r2SCAN gives Zr2Mo3Mn intermetallic in R-3m, rhombohedral a formation energy of -0.12 eV/atom.
r2SCAN+U predicts that the magnesium cobalt manganese oxide Mg14CoMnO16 in Pmmm, orthorhombic has a formation energy of -2.86 eV/atom.
r2SCAN gives the sodium chromium tin selenide Na2Cr2SnSe6 in C2/m, monoclinic a formation energy of -0.93 eV/atom.
r2SCAN predicts that the niobium vanadium boride Nb2V3B6 in Cmmm, orthorhombic has a formation energy of -0.81 eV/atom.
r2SCAN predicts that the titanium tantalum carbide TiTa5C6 in C2/m, monoclinic has a formation energy of -0.77 eV/atom.
r2SCAN gives W2CrFe3 intermetallic in R-3m, rhombohedral a formation energy of 0.20 eV/atom.
r2SCAN+rVV10 predicts that the cesium barium arsenide CsBaAs in Pnma, orthorhombic has a formation energy of -1.02 eV/atom.
r2SCAN predicts that VPd6Au5 intermetallic in Immm, orthorhombic has a formation energy of -0.17 eV/atom.
r2SCAN gives CaY3Mg4 intermetallic in P4/mmm, tetragonal a formation energy of -0.10 eV/atom.
r2SCAN predicts that HfSn2 in Fddd has a formation energy of -0.26 eV/atom.
r2SCAN gives NiCu2 in Cm a formation energy of 0.04 eV/atom.
r2SCAN predicts that Tl2Zn3RhF12 in C2/m has a formation energy of -2.21 eV/atom.